Calculated properties

When a Ga-for-C substitution in 4H-SiC (polytype 4H, C h-site, defect charge +2, spin 2S = 3, no carrier-phonon scattering, N_def = 1×10²⁰ cm⁻³, orientational average) is calculated with PBEsol (partly with r2SCAN force constants) + T-matrix and Boltzmann transport (remark: the same calculation in r2SCAN missed its lab check on dopants that give free carriers; leaves out scattering by the defect's spin or reorientation; from a small supercell, whose images affect the defect strongly), the lattice thermal conductivity at 300 K (with only the defect's mass change) is 198 W/(m K).
We ran PBEsol (partly with r2SCAN force constants) + T-matrix and Boltzmann transport on a N-for-O substitution in α-Al₂O₃ (R3̄c, #167) (defect charge -1, conc. 1E20 cm-3, w/o free-carrier scattering, directional avg.) (remark: the same calculation in r2SCAN missed its lab check on dopants that give free carriers; the defect's scattering is probably a little low) and found that its lattice thermal conductivity at 300 K (with only the defect's force-constant change) is 35.2 W/(m K).
We ran PBEsol (partly with r2SCAN force constants) + T-matrix and Boltzmann transport on an Au-for-Al substitution in aluminum nitride (AlN) (charge state -2, free-carrier scattering neglected, defect concentration 1 × 10²⁰ cm⁻³) (remark: the same calculation in r2SCAN missed its lab check on dopants that give free carriers; the defect's scattering is probably a little low; may not be converged in the phonon mesh; from a small supercell, whose images affect the defect strongly; rough, as an atom is too loosely held to be harmonic) and found that its lattice thermal conductivity at 300 K (perpendicular to c) is 111 W/(m K) and its lattice thermal conductivity at 300 K (along c) is 108 W/(m K).
When Ca on C's site in C (Fd-3m) (charge -2, no free-carrier scattering, 1e20 defects/cm³) is calculated with r2SCAN + T-matrix and Boltzmann transport (remark: this method missed its lab check on dopants that give free carriers), the lattice thermal conductivity at 300 K (with only the defect's mass change) is 808 W/(m K) and the lattice thermal conductivity at 300 K (with only the defect's force-constant change) is 503 W/(m K).